DFT results

CsBaSrReO6 [Pc] | DFT-r2SCAN | calculated band-gap energy: 2.32 eV
Lu2S2ICl [P2/c, no. 13] | r²SCANh | calculated band-gap energy: 3.89 eV
VAgF6 [R-3, no. 148] | r²SCAN+U | calculated band-gap energy: 1.21 eV
Ni2NaTeO6 [C2, no. 5] | r²SCAN+rVV10 | calculated band-gap energy: 0.69 eV
Ce3La4O10Te2 [I4/mmm, no. 139] | DFT-PBE | calculated band-gap energy: 0.14 eV
Zn2Ba3As4 [C2/m, no. 12] | DFT-r2SCAN | calculated band-gap energy: 0.00 eV
Cu2Pt9Ca2B4 [P6/mmm, no. 191] | DFT-PBE | calculated band-gap energy: 0.00 eV
PrMg2PdGe [I4/mmm] | DFT-r2SCAN (remark: 4f levels left out) | calculated band-gap energy: 0.00 eV
V2GaO4 [I41/amd, no. 141] | r²SCAN+U | calculated band-gap energy: 0.13 eV
OsPb2I6 [P21/c, no. 14] | DFT-HSE06 | calculated band-gap energy: 1.69 eV
La2NH3 [P-3m1] | r²SCANh | calculated band-gap energy: 1.42 eV
Cr2TiO4F2 [P42/mnm] | DFT-PBE | calculated band-gap energy: 0.80 eV